First-principles data

Task: estimate the binary-encounter-Bethe (BEB) theory on G0W0 levels//ωB97X-D3(BJ) result for gaseous SbCl2(NEtMe) (name: dichloro(ethylmethylamido)antimony) (remark: this method missed its lab check).
Answer: maximum total electron ionization cross section σ_max 22.6 Å²